Calculated properties

According to transition-state theory on r²SCAN+rVV10, HfCl4 adsorbed on a full inhibitor layer of butanethiol (bound by BuSH → C4H9S* + ½ H2; 6.1 per nm²) on W(110) (clean surface) (supercell area 1.48 nm², p_gas = 10 Pa) (remark: not checked against measurements; with estimated vibrations) has a log10 of the equilibrium fractional coverage by the intact molecule, ignoring reactions (250 °C) of -10.5.
According to r²SCAN+rVV10, the reaction HfCl4 → HfCl3* + Cl* at a full inhibitor layer of FC6H4NH2 (bound by FC6H4NH2 + OH* → C6H5NF* + H2O; 3.3 per nm²) on amorphous HfO2 with 6.7 OH per nm² (1.19 nm² cell) (remark: not checked against measurements; one patch of a glass that a learned potential made) has a reaction energy (from the separated reactants to the adsorbed products) of -1.82 eV.